DFT results

| crystal | symmetry | case | functional | result |
|---|---|---|---|---|
| C2Hf3ScTe2 | P3m1 | - | DFT (r2SCAN) | D(E) averaged from about 0.2 eV below to about 0.2 eV above E_F 0.300 states/eV per atom |
| Sc2GaSb | Cmcm | - | WC | D(E) averaged from about 0.2 eV below to about 0.2 eV above E_F 0.513 states/eV per atom |
| ScRu2P2 | I4/mmm | - | LDA (VWN) | D(E) averaged from about 0.2 eV below to about 0.2 eV above E_F 0.410 states/eV per atom |
| Nb2Ru | P-3m1 | - | rSCAN | D(E) averaged from about 0.2 eV below to about 0.2 eV above E_F 0.433 states/eV per atom |
| C2GeSeZr4 | P-6m2 | - | hybrid DFT (HSE06) | D(E) averaged from about 0.2 eV below to about 0.2 eV above E_F 0.284 states/eV per atom |
| Al2Cu2Ru | I4/mmm | on the lattice of Al2CoCu2 | DFT (r2SCAN) | D(E) averaged from about 0.2 eV below to about 0.2 eV above E_F 0.269 states/eV per atom |
| CoLa5Sn | P4/mmm | -1.2% biaxial strain in the (001) plane | hybrid DFT (HSE06) | D(E) averaged from about 0.2 eV below to about 0.2 eV above E_F 0.757 states/eV per atom |
| C3Si7 | Cm | - | DFT (PBEsol) | D(E) averaged from about 0.2 eV below to about 0.2 eV above E_F 0.157 states/eV per atom |
| Ba2TaGeO6 | P4/mmm | - | LAK | D(E) averaged from about 0.2 eV below to about 0.2 eV above E_F 0.074 states/eV per atom |
| CrRu4 | I4/m | - | DFT (r2SCAN) | D(E) averaged from about 0.2 eV below to about 0.2 eV above E_F 1.172 states/eV per atom |
| Co2MnNi | I-4m2 | - | DFT (PBEsol) | D(E) averaged from about 0.2 eV below to about 0.2 eV above E_F 1.400 states/eV per atom; average electron speed at the Fermi level 1.903 10⁵ m/s; spin polarization P close to the Fermi level 29.88 %; maximum atom-resolved spin moment 1.811 μ_B; E_MAE (easy axis > 0) 0.047 meV per atom; magnetocrystalline anisotropy energy per unit volume (positive values favor an easy axis) 0.731 MJ/m³ |
| rock-salt YS | Fm-3m | - | hybrid DFT (HSE06) | D(E) averaged from about 0.2 eV below to about 0.2 eV above E_F 0.395 states/eV per atom; average electron speed at the Fermi level 10.06 10⁵ m/s |
| CoNi4Pt3 | Imm2 | +1% biaxial strain in the (100) plane | hybrid DFT (HSE06) | D(E) averaged from about 0.2 eV below to about 0.2 eV above E_F 0.337 states/eV per atom; spin polarization P close to the Fermi level -37.29 %; maximum atom-resolved spin moment 2.396 μ_B |
| ReSe4V | Cm | at 6 GPa | r2SCAN-L | D(E) averaged from about 0.2 eV below to about 0.2 eV above E_F 0.362 states/eV per atom |
| Pd4PtZn5 | P4/mmm | - | DFT (LDA) | D(E) averaged from about 0.2 eV below to about 0.2 eV above E_F 0.329 states/eV per atom |
| N2NbRuZr | R3m | -2% uniaxial strain along [0001] | DFT (PBEsol) | D(E) averaged from about 0.2 eV below to about 0.2 eV above E_F 0.599 states/eV per atom; strain energy per atom 5.495 meV per atom; axial stress under uniaxial loading (tensile positive) -6.955 GPa |